Calculated properties

AlIn₂B₃P₃Sb₃ (P31m) was studied in PET-OMAD-S (machine-learned potential), where its longitudinal sound speed in the polycrystalline material equals 5.271 km s⁻¹, its transverse elastic wave velocity in the polycrystal equals 3.020 km s⁻¹ and its Debye temperature from elastic constants equals 364.3 K.

Within HSE06 hybrid DFT, the (010) surface of In3Se2S2 (C2/m) (3.9 Å film) is found to have an E_vac − E_F of 5.6 eV.

Within MACE-MPA-0 (machine-learned potential), W₄Mo₃ (C2/m) is found to have a G_H of 137.2 GPa, a Hill-averaged Young's modulus of 363.0 GPa, a Poisson's ratio (Hill) of 0.323, a longitudinal sound speed in the polycrystalline material of 5.860 km s⁻¹, a transverse elastic wave velocity in the polycrystal of 2.996 km s⁻¹ and a Debye temperature from elastic constants of 397.5 K.

A (100)-oriented surface of ordered Mg₀.₅Cd₀.₅S (Pna2₁) (10.6 Å film) was studied in SCAN (remark: doubtful: it includes the strain energy of another functional's geometry), where its surface energy σ equals 0.5 J m-2.

Within HSE06 hybrid DFT, Vac_W⁰ in a sheet of WMoS₂Te₂ (36-atom cell) (remark: doubtful) is found to have a calculated maximum bandgap in the neighbourhood of the Fermi energy of 0.402 eV and a calculated HOMO-LUMO gap of 0.402 eV.

Within r2SCAN+rVV10, N_P in IrPTe (Pbca) (1 in 8) is found to have a substitution energy of 3.5 eV.

Within HSE06 hybrid DFT, a sheet of CdSnSCl2 (Cmcm) (2 layers) is found to have an electron affinity χ of 2.8 eV.

Within DFT (PBEsol), a (112̄0)-oriented surface of Nb₄InC₂Se (P6̄m2) (8.1 Å film) is found to have a surface energy σ of 2.3 J m-2.